DFT results

Task: estimate the r2SCAN+rVV10 result for the reaction CH3* + H* → CH4(g) (recombinative desorption) at two bonded surface atoms (In-CH3 and N-H) on otherwise uncovered (11-20) surface of InN (A = 1.40 nm² per surface cell) (remark: the saddle covers only a later part of the step; the surface rearranged as it relaxed).
Answer: d(C–H) at the TS (bond formed) 1.39 angstrom, R(In-C) in the transition-state geometry, bond broken 3.67 angstrom, R(N-H) in the transition-state geometry, bond broken 1.36 angstrom and lower bound on the TS imaginary frequency 1437 cm⁻¹

Q: What does r2SCAN+rVV10 give for the reaction OMe* → H2C=O* + H* (ligand's decomposition on a metal; following MeOH → OMe* + H) on clean aluminum (111) surface (A = 1.10 nm² per surface cell)?
A: The R(C-H) in the transition-state geometry, bond broken is 1.60 angstrom and the lower bound on the TS imaginary frequency is 1239 cm⁻¹.